At the r2SCAN meta-GGA level, Li$_2$AcPuO$_6$ (space group #148) shows an electron mass m* in the basal (ab) plane of 12 m₀ and a conduction-band effective mass along c of 29 m₀.